| formula | symmetry | theory | enthalpy of formation [eV atom⁻¹] |
|---|---|---|---|
| Na4Br2IClF4 | Amm2 | r2SCAN+SOC | -1.94 |